DFT results

rhombohedral GaAlO3 in R3c ((0001) biaxial strain, ε∥ = +3.6%, ε⊥ = 0) was studied in DFT-r2SCAN, where its static k value equals 15.3.
Within PBE+D3(BJ), tetragonal ordered AlAs0.5P0.5 in P-4m2 (uniaxial strain ∥ [001]: +1.5%) is found to have a static k value of 10.8.
Within DFT-PBEsol, orthorhombic TiSi3O8 in Cmmm is found to have a static k value of 22.7.
Within PBE+D3(BJ), trigonal HfAsI in P3m1 (biaxially strained by +2% in the (0001) plane) is found to have a static k value of 19.8.
rhombohedral ordered Cs0.5Na0.5F in R-3m was studied in DFT-PBE, where its static k value equals 11.4.
alpha-quartz silica (biaxially strained by +2% in the (0001) plane) was studied in DFT-PBE, where its static k value equals 4.5. Measurements on unstrained SiO2 (quartz, P3121) find a static permittivity of 4.68 (single crystal).
Li3As in P63/mmc (on the lattice of Li3Sb) was studied in DFT-PBEsol (remark: doubtful), where its static k value equals 17.2.
anti-K2NiF4-type Bi2Ca4O (uniaxial strain ∥ [001]: -3%) was studied in DFT-PBEsol (remark: doubtful), where its static k value equals 23.5.
Within DFT-r2SCAN, trigonal ZnMg2O3 in P-3m1 (ε = +1.6% along [0001], all other strain components zero) is found to have a static k value of 14.6.
ScInN2 in R-3m (-2.4% biaxial strain in the (0001) plane) was studied in DFT-PBEsol, where its static k value equals 36.5.
monoclinic lithium metaborate in P2_1/c was studied in DFT-PBEsol, where its static k value equals 5.4.
Within DFT-PBEsol, wurtzite magnesium sulfide in P6_3mc (biaxially strained by +0.8% in the (0001) plane) is found to have a static k value of 6.8. In the lab, unstrained MgS (rock salt, Fm-3m) shows a static permittivity of 11.
Within DFT (LDA), orthorhombic ordered Ga0.2Al0.8P in Imm2 is found to have a static k value of 10.9.
cubic calcium fluoride in Fm-3m (biaxially strained by -2% in the (001) plane) was studied in DFT-PBEsol, where its static k value equals 7.3. Measurements on unstrained CaF2 (Fm-3m) find a static permittivity of 6.85 (audio frequency).
rhombohedral ZrSiC2 in R3m (uniaxial strain ∥ [0001]: +0.75%) was studied in DFT-r2SCAN, where its static k value equals 18.4.
Within DFT-r2SCAN, tetragonal Zr2TiHfO8 in I-42m (biaxially strained by +2.25% in the (001) plane) is found to have a static k value of 42.0.